{"formula": "bare Cu(111)", "case": "reaction Hf(MeCp)2Me(OMe) → Hf(MeCp)2(OMe)* + Me* (Hf(MeCp)2Me(OMe) = methoxo(methyl)bis(methylcyclopentadienyl)hafnium) at a full inhibitor layer of acetic acid (bound by AcOH → C2H3O2* + ½ H2; 6.7 per nm²), 1.48 nm² cell", "xc": "r2SCAN+rVV10", "remark": "an unconfirmed saddle; its electronic state is in doubt; the inhibitors move aside, over an unknown barrier", "Bader net atomic charge of the reacting Cu at the saddle point [e]": 0.46, "Bader net atomic charge of the reacting Hf at the saddle point [e]": 2.03, "Bader net atomic charge of the reacting C at the saddle point [e]": -0.27}